{"formula": "gas-phase ion-pair dissociation e⁻ + SiFCl₂Br → SiFCl₂⁺ + Br⁻ + e⁻", "xc": "ωB97M-V//ωB97X-D3(BJ)", "remark": "not checked against measurements", "reaction threshold energy from thermochemistry at 0 K [eV]": 8.85}